| Compound | Symmetry | Case | Method | Volume [Å³/atom] |
|---|---|---|---|---|
| K3PS3 | R3m | - | r²SCAN | 27 |
| rhombohedral Mg2STe | R3m | - | MACE-MPA-0 (machine-learned potential) | 29 |
| MnCo2Ge | Fm-3m | -3% biaxial strain in the (001) plane | HSE06 | 11 |
| tetragonal Rb2PdF5 | P4/mmm | -2.4% biaxial strain parallel to (100) | HSE06 | 19 |
| ZrTiVN3 | P312 | - | HSE06 | 10 |
| tetragonal YScRuAg | P4mm | - | PET-MAD-S 1.6 (machine-learned potential) | 20 |
| orthorhombic Hf2AlN3 | Immm | - | HSE06 | 11 |
| tetragonal VTaRh6 | P4/mmm | - | PBEsol | 14 |
| orthorhombic Bi2SiO5 | Cmc21 | - | r2SCAN+D3(BJ)-ATM+SOC | 14 |
| orthorhombic Al4PAsSb2 | Amm2 | - | PBEsol | 25 |
| orthorhombic CdZn4S3Te2 | Imm2 | - | AM05 | 24 |
| tetragonal SrCaO2 | P4/mmm | (1,1) superlattice | PBEsol | 15 |
| tetragonal InAl2P3 | I-4m2 | +1% biaxial strain parallel to (001) | GFN1-xTB (tight binding) | 23 |
| rhombohedral Sc4In2YN7 | R3m | - | r²SCAN | 12 |
| Sr2PbSe3 | P-3m1 | - | PBEsol | 29 |
| triclinic V2Zn3 | P-1 | - | PET-OMat-S (machine-learned potential) | 14 |
| Y2NiAg | Amm2 | - | HSE06 | 23 |
| tetragonal Be2CuAlTe4 | I-42m | P = 3 GPa | LDA | 23 |
| tetragonal ScAuAg2 | P4mm | - | r²SCAN | 18 |
| orthorhombic Ag2SiSe3 | Imm2 | - | PBEsol | 24 |
| orthorhombic CSi3 | Fmm2 | - | PET-OMAD-S (machine-learned potential) | 15 |
| cubic WSe3 | Im-3 | - | r²SCAN | 22 |
| orthorhombic YAuOSe | Cmme | - | PBEsol | 18 |
| NaIrF6 | R-3m | - | HSE06 | 14 |